optPBE-vdW gives S substituting for Cl (site 3 of 3) in a sheet of VNICl3 (16.7% S) (remark: doubtful) a net spin moment of the cell of 0.498 μB and a largest spin moment on one atom of 0.107 μB. PET-OMat-S (machine-learned potential) predicts that the (100) face of AuSnBi2 in Pmmn (slab thickness = 3.9 Å) has a surface energy of 0.3 J/m2.